Calculations on Nd2Te3 (Pnma) with HSEsol (remark: 4f moments left out) yield a magnetization M of 0.00 Bohr magnetons per atom.